Simulation summary

* interstitial H near the interface of Al2O3 on In0.5Ga0.5As(110), 0.3 Å into the amorphous Al2O3 from interface 2, the lower (110) face of In0.5Ga0.5As against Al2O3, bonded to 1 As at charge +1, bonded to 1 As at charge -1: HISS (remark: one site in one model; shallow levels aren't counted) q (E_VBM ≤ EF ≤ E_CBM, In0.5Ga0.5As) 1 e